Computed values

| Crystal | Space group | System | Method | Calculated band-gap energy [eV] |
|---|---|---|---|---|
| hexagonal Sr₃ReH₇ | #194 | - | HSE06@PBE | 1.74 |
| orthorhombic YAl₂N₃ | #36 | +1% uniaxial deformation along [010] | HSE06@PBE | 3.65 |